Crystal; Symmetry; Case; Theory; Remark; Result
Ti2CN (10-10); R-3m; 5.2-Å-thick slab; PBE; -; N(E) within ~0.2 eV of EF 0.641 states/eV per atom
HfVO4 (100); P-421m; 7.0-Å-thick slab; PBEsol; doubtful; "N(E) within ~0.2 eV of EF 0.190 states/eV per atom; maximum local spin moment 1.138 μ_B"